Computed values

## alpha-Al<sub>2</sub>O<sub>3</sub>, Fe<sub>Al</sub>, charge 0, spin 5/2, about C3 symmetry, nucleus: Al with 6 O at 1.86 to 1.97 Å, 2.71 Å from the atom with the most spin
HSE results
remark: the isotropic part lacks core polarization
isotropic component of the aluminum-27 hyperfine interaction: -0.15 MHz
²⁷Al anisotropic hyperfine constant b (A∥ = a + 2b): 0.90 MHz